{"compound": "GaIn₅As₂Sb₄", "space_group": "Pm", "system": "tin incorporated on the antimony sublattice (Sn_Sb) (site 4 of 4), 1 in every 8 substituted", "method": "r2SCAN+SOC", "remark": "doubtful: it includes the strain energy of another functional's geometry", "substitutional energy [eV]": 0.27}
{"compound": "Cd₇S₃Se₂Te₂", "space_group": "Imm2", "system": "arsenic incorporated on the tellurium sublattice (As_Te), 1 in every 4 substituted", "method": "DFT (PBEsol)", "remark": "doubtful", "substitutional energy [eV]": 1.31}